First-principles data

With r2SCAN meta-GGA, we obtain for trigonal SrMg2FeH8 (strontium magnesium iron hydride) (space group P-3m1) an average Bader volume per Sr atom of 18.5 Å3, an average Bader volume per Mg atom of 5.4 Å3, an average Bader volume per Fe atom of 11.4 Å3 and an average Bader volume per H atom of 9.0 Å3.
Calculations on tetragonal Cu4P (copper phosphide) (space group I-42m) with r2SCAN meta-GGA yield an electric field gradient Vzz at Cu of -3.10 ×10²¹ V/m², a (Vxx − Vyy)/Vzz at the Cu site of 0.21, an unsigned quadrupole coupling constant (QCC) of Cu of 16.5 MHz, a highest Cu NQR frequency of 8.30 MHz, an electric field gradient Vzz at P of 2.18 ×10²¹ V/m² and a (Vxx − Vyy)/Vzz at the P site of 0.00.
Calculations on hexagonal CaB3F12 (space group P63/m) with r2SCAN meta-GGA yield an electric field gradient Vzz at Ca of -0.47 ×10²¹ V/m², a (Vxx − Vyy)/Vzz at the Ca site of 0.00, an unsigned quadrupole coupling constant (QCC) of Ca of 0.462 MHz, a highest Ca NQR frequency of 0.099 MHz, an electric field gradient Vzz at B of -0.30 ×10²¹ V/m² and a (Vxx − Vyy)/Vzz at the B site of 0.58.
With r2SCAN meta-GGA, we obtain for tetragonal LaMgSi2 (lanthanum magnesium silicide) (space group I41/amd) a shear modulus of elasticity of 57.8 GPa, an elastic modulus of 138 GPa, a Poisson coefficient of 0.19, a D_calc of 4.21 g cm⁻³, a B of 74.3 GPa and an elastic anisotropy index Aᵁ of 0.07.
With HSE06 hybrid DFT, we obtain for orthorhombic BeCs2GeSe4 (space group Fddd) a calculated Eg^dir of 3.04 eV and a calculated SOC-corrected band gap of 2.89 eV.
With r2SCAN meta-GGA, we obtain for TiTaSi2As2 (space group P4mm) an ε′(633 nm) of 19 and an ε″(633 nm) of 16.
With r2SCAN meta-GGA, we obtain for hexagonal La-Ni-Cu compound LaNi4Cu (space group P-6m2) an electric field gradient Vzz at La of 7.65 ×10²¹ V/m², a (Vxx − Vyy)/Vzz at the La site of 0.00, an unsigned quadrupole coupling constant (QCC) of La of 38.1 MHz, a highest La NQR frequency of 8.17 MHz, an electric field gradient Vzz at Cu of -6.17 ×10²¹ V/m² and a (Vxx − Vyy)/Vzz at the Cu site of 0.00.
With r2SCAN+rVV10, we obtain for monoclinic Tl3GeF7 (space group Cm) a conduction-band effective mass of 0.90 m_e.
With r2SCAN+rVV10, we obtain for trigonal Y3Bi2Te (yttrium bismuth telluride) (space group P-3m1) an average Bader volume per Y atom of 17.4 Å3, an average Bader volume per Bi atom of 44.0 Å3 and an average Bader volume per Te atom of 42.4 Å3.
Calculations on monoclinic BaCeCl5 (barium cerium chloride) (space group C2/c) with HSE06 hybrid DFT yield a calculated Eg^dir of 4.61 eV.
With r2SCAN meta-GGA, we obtain for Ti4NbPt5 (space group P4/mmm) an imaginary part of the dielectric constant due to interband transitions at 0.5 eV of 26, an imaginary part of the dielectric constant due to interband transitions at 0.75 eV of 18, an imaginary part of the dielectric constant due to interband transitions at 1 eV of 28, an imaginary part of the dielectric constant due to interband transitions at 1.25 eV of 39, an imaginary part of the dielectric constant due to interband transitions at 1.5 eV of 40 and an imaginary part of the dielectric constant due to interband transitions at 2 eV of 24.
Calculations on monoclinic Sr-Ir-In compound SrIrIn3 (space group P21/m) with r2SCAN meta-GGA yield an average Bader volume per Sr atom of 21.0 Å3, an average Bader volume per Ir atom of 26.2 Å3 and an average Bader volume per In atom of 25.8 Å3.